{"formula": "trititanium aluminide (0001)/lanthanum yttrium oxide (110) interface", "xc": "r2SCAN+rVV10 with HSE06 band edges", "remark": "this method failed a lab check: a barrier's change between two metals on one substrate", "n-type Schottky barrier height [eV]": 1.84, "p-type Schottky barrier height [eV]": 4.52}
{"formula": "tin monosulfide/PbFI van der Waals heterostructure", "xc": "r2SCAN+rVV10 with HSE06 band edges", "electron barrier from PbFI into SnS [eV]": 1.26}